compound & space group & system & theory & result \\
\hline
As1 Lu3 S2 & #164 & - & r2SCAN & phonon-limited in-plane resistivity ρ$_{ab}$ at 300 K 25.63 μΩ cm; phonon contribution to the c-axis resistivity at 300 K 27.33 μΩ cm; electron-phonon coupling parameter 0.530; electron MFP at 300 K 5.914 nm \\
Ga2 Mg3 O6 & #160 & - & r2SCAN+D3(BJ)-ATM & average electron effective mass 0.31 m0 \\
magnesium cyanamide & #166 & - & PBEsol & average volume per atom 7.1 A^3/atom \\
Ge1 Se5 Sn4 & #79 & - & LDA & E$_{form}$ -0.39 eV per atom \\
O4 Sc5 Y3 & #5 & - & HSE06 & average volume per atom 17.3 A^3/atom \\
Be1 Cs4 P2 & #166 & - & MACE-MPA-0 (machine-learned potential) & E$_{form}$ -0.35 eV per atom \\
Co2 Cu1 Pt1 Ti2 W2 & #69 & - & HSE06 & average volume per atom 13.6 A^3/atom \\
delafossite YCuO$_{2}$ & #166 & - & HSE06 & calculated E$_{g}$ (direct) 4.057 eV \\
Cd1 Hg1 S1 Se1 & #25 & - & r2SCAN & E$_{form}$ -0.49 eV per atom \\
Zn2InGa3O8 & R-3m & - & SevenNet-0 (machine-learned potential) & average volume per atom 11.4 A^3/atom \\
Ca2 La1 Ni1 Sr1 & #123 & -1.5% biaxial strain in the (100) plane & r2SCAN+rVV10 & near-Fermi-level density of states (DOS, window half-width ≈ 0.2 eV) 0.713 states/eV per atom \\
GaAlPN & Pmm2 & - & BLYP & average volume per atom 16.4 A^3/atom \\